r2SCAN meta-GGA predicts that ordered Hf$_{0.5}$Zr$_{0.5}$N [P4/mmm] has a current spin polarization P (majority minus minority) of 0.00 %, a min. plasma freq. over all directions of 8.96 eV, a highest Drude plasma frequency along any direction of 9.06 eV, a ρ$_{0λ}$ of 6.7 10⁻¹⁶ Ω m², a best-axis ρλ product of 6.6 10⁻¹⁶ Ω m² and a resistivity × electron MFP, worst axis of 6.7 10⁻¹⁶ Ω m². r2SCAN meta-GGA gives BiBa$_{3}$N$_{4}$ [Immm] a current spin polarization P (majority minus minority) of 0.00 %, a min. plasma freq. over all directions of 0.43 eV, a highest Drude plasma frequency along any direction of 2.53 eV, a ρ$_{0λ}$ of 40.1 10⁻¹⁶ Ω m², a best-axis ρλ product of 26.2 10⁻¹⁶ Ω m² and a resistivity × electron MFP, worst axis of 894.3 10⁻¹⁶ Ω m². r2SCAN+rVV10 predicts that InGeF$_{6}$ [R-3] has a current spin polarization P (majority minus minority) of 0.00 %, an RMS Fermi velocity v$_{F}$,rms of 1.78 10⁵ m/s, a min. plasma freq. over all directions of 0.80 eV, a ρ$_{0λ}$ of 154.6 10⁻¹⁶ Ω m², a best-axis ρλ product of 138.0 10⁻¹⁶ Ω m² and a resistivity × electron MFP, worst axis of 164.5 10⁻¹⁶ Ω m². r2SCAN+rVV10 gives Bi$_{3}$Sn [Im-3m] a current spin polarization P (majority minus minority) of 0.00 %, an RMS Fermi velocity v$_{F}$,rms of 12.99 10⁵ m/s, a min. plasma freq. over all directions of 8.22 eV, a ρ$_{0λ}$ of 10.1 10⁻¹⁶ Ω m², a best-axis ρλ product of 10.1 10⁻¹⁶ Ω m² and a resistivity × electron MFP, worst axis of 10.1 10⁻¹⁶ Ω m².